Simulation summary

ordered Ta0.25Nb0.75P in Cm, No. 8
functional: GGA-PBEsol
average distance between Nb and its 6 nearest neighbours: 2.521 Å

ordered PTa0.5Nb0.5O4 in Immm, No. 71
functional: GGA-PBEsol
average distance between Nb and its 6 nearest neighbours: 2.098 Å

tantalum hafnium niobium carbide (Ta3HfNbC5) in Cm, No. 8
functional: GGA-PBEsol
average distance between Nb and its 6 nearest neighbours: 2.284 Å
average distance between Hf and its 6 nearest neighbours: 2.320 Å

wolframite-type ScNbO4 in P2/c, No. 13
functional: GGA-PBE
average distance between Nb and its 6 nearest neighbours: 2.020 Å

ordered NbS0.75Se0.5Te0.75 in Pm, No. 6
functional: PBE+D3(BJ)
average distance between Nb and its 6 nearest neighbours: 2.623 Å

K3B2TaNb2O12 in Amm2, No. 38
functional: r²SCAN
average distance between Nb and its 6 nearest neighbours: 1.979 Å

LiNbO3 in C2/m
functional: GGA-PBEsol
average distance between Nb and its 6 nearest neighbours: 1.986 Å

ordered TiTa0.5Nb0.5VN3 in C2, No. 5
functional: r²SCAN
average distance between Nb and its 6 nearest neighbours: 2.179 Å
average distance between Ta and its 6 nearest neighbours: 2.138 Å

tungsten niobium carbide (W2NbC3) in Cm, No. 8
functional: r²SCAN
average distance between Nb and its 6 nearest neighbours: 2.260 Å

ordered Ta0.5Nb0.5WS4 in P1, No. 1
functional: PBE+D3(BJ)
average distance between Nb and its 6 nearest neighbours: 2.451 Å

ordered Ta0.75Nb0.25P in C2, No. 5
functional: GGA-PBEsol
average distance between Nb and its 6 nearest neighbours: 2.520 Å
average distance between Ta and its 6 nearest neighbours: 2.520 Å

titanium niobium vanadium oxide (Ti2NbVO8) in C222, No. 21
functional: GGA-PBEsol
average distance between Nb and its 6 nearest neighbours: 1.975 Å

ordered Ta0.5Nb1.5GeSe in C2, No. 5
functional: GGA-PBE
average distance between Nb and its 6 nearest neighbours: 2.638 Å
average distance between Ta and its 6 nearest neighbours: 2.650 Å

ordered HfTa0.25Nb0.75Re in P2/m, No. 10
functional: GGA-PBEsol
average distance between Nb and its 6 nearest neighbours: 2.687 Å
average distance between Ta and its 6 nearest neighbours: 2.687 Å

ordered Ta1.5Nb0.5VAs0.5P2.5 in Cm, No. 8
functional: GGA-PBEsol
average distance between Nb and its 6 nearest neighbours: 2.522 Å
average distance between V and its 6 nearest neighbours: 2.438 Å

niobium tungsten oxide (Nb2WO8) in Cmmm, No. 65
functional: GGA-PBE
average distance between Nb and its 6 nearest neighbours: 2.040 Å

ordered TiTa0.5Nb0.5O4 in C222, No. 21
functional: GGA-PBE
average distance between Nb and its 6 nearest neighbours: 2.017 Å